crystal; space group; case; functional; remark; result
ZrP2O6F2; P-3m1; electrons; HSE06+SOC; -; "highest power factor normalised by the relaxation time at 300 K 8.2 ×10¹⁰ W/(m K² s); highest power factor normalised by the relaxation time at 600 K 17 ×10¹⁰ W/(m K² s); highest power factor normalised by the relaxation time at 900 K 26 ×10¹⁰ W/(m K² s)"
triclinic Bi₂O₉S₂; P-1; conduction electrons; r²SCAN+SOC; The electrons are so heavy that they may hop rather than move in bands, which the calculation assumes; "highest power factor normalised by the relaxation time at 300 K 2.2 ×10¹⁰ W/(m K² s); highest power factor normalised by the relaxation time at 600 K 2.2 ×10¹⁰ W/(m K² s); highest power factor normalised by the relaxation time at 900 K 2.0 ×10¹⁰ W/(m K² s)"
monoclinic Na₄P₂S₆; C2/m; free holes; HSE06+SOC; -; "highest power factor normalised by the relaxation time at 300 K 10 ×10¹⁰ W/(m K² s); highest power factor normalised by the relaxation time at 600 K 20 ×10¹⁰ W/(m K² s); highest power factor normalised by the relaxation time at 900 K 26 ×10¹⁰ W/(m K² s)"
tetragonal ordered Mg₀.₅Zn₀.₅SiP₂; I-4; conduction electrons; HSE06+SOC; -; "maximum S²σ/τ at 300 K for abs(S) ≥ 100 μV/K 2.5 ×10¹⁰ W/(m K² s); maximum S²σ/τ at 600 K for abs(S) ≥ 100 μV/K 23 ×10¹⁰ W/(m K² s); maximum S²σ/τ at 900 K for abs(S) ≥ 100 μV/K 48 ×10¹⁰ W/(m K² s)"
CuInSnS4; Imma; electrons; r²SCAN+SOC; The undoped crystal's own electrons and holes change the coefficient by 10 μV/K or more up to 10¹⁸ per cm³ at 600 K and up to 10¹⁹ at 900 K, and the second set's often at heavier doping and lower temperature too. Those values hang on the gap, and on giving electrons and holes the same relaxation time. r2SCAN usually makes a gap too narrow. HSE06 gives these bands a gap of 1.32 eV; "highest power factor normalised by the relaxation time at 300 K 6.8 ×10¹⁰ W/(m K² s); highest power factor normalised by the relaxation time at 600 K 18 ×10¹⁰ W/(m K² s); highest power factor normalised by the relaxation time at 900 K 30 ×10¹⁰ W/(m K² s)"
triclinic B₆Ge₂O₁₆Sr₃; P-1; conduction electrons; r²SCAN+SOC; -; "highest power factor normalised by the relaxation time at 300 K 3.2 ×10¹⁰ W/(m K² s); highest power factor normalised by the relaxation time at 600 K 8.4 ×10¹⁰ W/(m K² s); highest power factor normalised by the relaxation time at 900 K 14 ×10¹⁰ W/(m K² s)"
Sn2SeS; Pmn21; holes; HSE06+SOC; -; "highest power factor normalised by the relaxation time at 300 K 9.4 ×10¹⁰ W/(m K² s); highest power factor normalised by the relaxation time at 600 K 19 ×10¹⁰ W/(m K² s); highest power factor normalised by the relaxation time at 900 K 31 ×10¹⁰ W/(m K² s)"
calcite-type CO₃Zn; -; free holes; r²SCAN+SOC; -; "highest power factor normalised by the relaxation time at 300 K 33 ×10¹⁰ W/(m K² s); highest power factor normalised by the relaxation time at 600 K 63 ×10¹⁰ W/(m K² s); highest power factor normalised by the relaxation time at 900 K 78 ×10¹⁰ W/(m K² s)"
monoclinic ordered Ga₀.₂₅Al₀.₇₅N; Cm; free holes; HSE06+SOC; -; "highest power factor normalised by the relaxation time at 300 K 13 ×10¹⁰ W/(m K² s); highest power factor normalised by the relaxation time at 600 K 39 ×10¹⁰ W/(m K² s); highest power factor normalised by the relaxation time at 900 K 65 ×10¹⁰ W/(m K² s)"
orthorhombic Cs₂F₄OTe; Cmcm; conduction electrons; r²SCAN+SOC; -; "highest power factor normalised by the relaxation time at 300 K 12 ×10¹⁰ W/(m K² s); highest power factor normalised by the relaxation time at 600 K 21 ×10¹⁰ W/(m K² s); highest power factor normalised by the relaxation time at 900 K 22 ×10¹⁰ W/(m K² s)"
monoclinic Ca₇N₉NbSi₂; P2₁/m; free holes; r²SCAN+SOC; -; "highest power factor normalised by the relaxation time at 300 K 10 ×10¹⁰ W/(m K² s); highest power factor normalised by the relaxation time at 600 K 19 ×10¹⁰ W/(m K² s); highest power factor normalised by the relaxation time at 900 K 21 ×10¹⁰ W/(m K² s)"
monoclinic BaHfO₈P₂; C2/m; conduction electrons; HSE06+SOC; -; "highest power factor normalised by the relaxation time at 300 K 9.5 ×10¹⁰ W/(m K² s); highest power factor normalised by the relaxation time at 600 K 20 ×10¹⁰ W/(m K² s); highest power factor normalised by the relaxation time at 900 K 25 ×10¹⁰ W/(m K² s)"
monoclinic Ba₂SnTe₃; C2/c; free holes; HSE06+SOC; -; "highest power factor normalised by the relaxation time at 300 K 19 ×10¹⁰ W/(m K² s); highest power factor normalised by the relaxation time at 600 K 24 ×10¹⁰ W/(m K² s); highest power factor normalised by the relaxation time at 900 K 23 ×10¹⁰ W/(m K² s)"
tetragonal KNaNdO₅Ta; P4/nmm; free holes; HSE06; -; "highest power factor normalised by the relaxation time at 300 K 6.4 ×10¹⁰ W/(m K² s); highest power factor normalised by the relaxation time at 600 K 12 ×10¹⁰ W/(m K² s); highest power factor normalised by the relaxation time at 900 K 19 ×10¹⁰ W/(m K² s)"
NASICON-type AgO₁₂P₃Ti₂; -; conduction electrons; r²SCAN+SOC; The electrons are so heavy that they may hop rather than move in bands, which the calculation assumes; "highest power factor normalised by the relaxation time at 300 K 3.2 ×10¹⁰ W/(m K² s); highest power factor normalised by the relaxation time at 600 K 5.9 ×10¹⁰ W/(m K² s); highest power factor normalised by the relaxation time at 900 K 6.6 ×10¹⁰ W/(m K² s)"
tetragonal Al₂BeN₄Si; I-42m; free holes; HSE06+SOC; -; "highest power factor normalised by the relaxation time at 300 K 49 ×10¹⁰ W/(m K² s); highest power factor normalised by the relaxation time at 600 K 100 ×10¹⁰ W/(m K² s); highest power factor normalised by the relaxation time at 900 K 130 ×10¹⁰ W/(m K² s)"